Calculated properties

compound & system & functional & remark & result \\
\hline
amorphous In-Ga-Zn-O (In:Ga:Zn = 1:3:6) & Zn atom (bonded to 4 O and 1 H; to 5 O without the defect; 2.07 Å from the defect) at an O vacancy holding one H (charge +1; as H on metal; the missing O was bonded to 1 Ga and 3 Zn; nearest metals Ga at 1.7 Å, Zn at 2.1 Å, Zn at 2.4 Å, Zn at 2.8 Å and Zn at 3.3 Å) & DFT-r2SCAN & such values missed their lab check; a learned potential made the glass & ⁶⁷Zn quadrupole coupling constant (C_Q) 28.4 MHz; EFG tensor asymmetry 0.63 \\
amorphous In-Ga-Zn-O (In:Ga:Zn = 1:1:4) & Zn atom (bonded to 5 O; 3.72 Å from the defect) at an O vacancy holding two H (charge 0; as two H on metals; the missing O was bonded to 2 Ga and 1 Zn; nearest metals Zn at 1.9 Å, Ga at 1.9 Å, Ga at 2.1 Å, Ga at 3.0 Å and Ga at 3.1 Å) & HSE06 on r²SCAN geometries & such values missed their lab check; a learned potential made the glass; includes a lasting rearrangement of the glass & ⁶⁷Zn quadrupole coupling constant (C_Q) -27.1 MHz \\
amorphous In-Ga-Zn-O (In:Ga:Zn = 1:1:2) & Zn atom (bonded to 4 O; 3.62 Å from the defect) at interstitial H (charge -1; as H on metal; nearest metals Zn at 1.8 Å, In at 1.9 Å, Zn at 2.9 Å, Ga at 3.0 Å and Zn at 3.2 Å) & HSE06 on r²SCAN geometries & such values missed their lab check; a learned potential made the glass; usually not the lowest form at this charge & ⁶⁷Zn quadrupole coupling constant (C_Q) 27.7 MHz \\
a-InZnO (In:Zn = 1:5) & Zn atom (bonded to 3 O and 1 H; to 4 O without the defect; 1.98 Å from the defect) at an O vacancy holding two H (charge +2; as one H on metal and a hydroxyl; the missing O was bonded to 1 In and 3 Zn; nearest metals Zn at 1.9 Å, Zn at 2.2 Å, In at 2.3 Å, Zn at 2.8 Å and Zn at 3.1 Å) & HSE06 on r²SCAN geometries & such values missed their lab check; a learned potential made the glass & ⁶⁷Zn quadrupole coupling constant (C_Q) 37.6 MHz \\
a-InGaZnO4 cooled at a rate of 3 × 10¹² K/s & Zn atom (bonded to 4 O; 3.34 Å from the defect) at interstitial H (charge -1; as a hydroxyl; nearest metals Ga at 2.5 Å, Zn at 2.5 Å, In at 2.6 Å, In at 2.6 Å and Zn at 3.3 Å) & LAK on r²SCAN geometries & such values missed their lab check; a learned potential made the glass; it may ionize in a larger cell; metals trap two of the electrons, and in HSE06 such forms are almost never as stable as charge +1 & ⁶⁷Zn quadrupole coupling constant (C_Q) -25.0 MHz \\
a-InZnO (In:Zn = 1:3) & Zn atom (bonded to 5 O; 2.73 Å from the defect) at an O vacancy holding two H (charge +2; as one H on metal and a hydroxyl; the missing O was bonded to 1 In and 3 Zn; nearest metals Zn at 1.9 Å, Zn at 1.9 Å, In at 2.4 Å, Zn at 2.5 Å and Zn at 3.0 Å) & LAK on r²SCAN geometries & such values missed their lab check; a learned potential made the glass & ⁶⁷Zn quadrupole coupling constant (C_Q) -28.9 MHz \\
amorphous In-Ga-Zn-O (In:Ga:Zn = 2:1:1) & Zn atom (bonded to 4 O; 3.98 Å from the defect) at an O vacancy holding one H (charge -1; as H on metal; the missing O was bonded to 3 In and 1 Zn; nearest metals Zn at 1.8 Å, In at 2.2 Å, In at 2.7 Å, In at 2.8 Å and In at 3.4 Å) & DFT-r2SCAN & such values missed their lab check; a learned potential made the glass; it may ionize in a larger cell; metals trap two of the electrons, and in HSE06 such forms are almost never as stable as charge +1 & ⁶⁷Zn quadrupole coupling constant (C_Q) -22.2 MHz; EFG tensor asymmetry 0.72 \\
amorphous In-Ga-Zn-O (In:Ga:Zn = 3:1:2) & Zn atom (bonded to 4 O; 2.46 Å from the defect) at interstitial H (charge +1; as a hydroxyl; nearest metals Zn at 2.3 Å, Zn at 2.5 Å, Zn at 2.5 Å, In at 2.6 Å and In at 2.7 Å) & LAK on r²SCAN geometries & such values missed their lab check; a learned potential made the glass & ⁶⁷Zn quadrupole coupling constant (C_Q) 17.3 MHz \\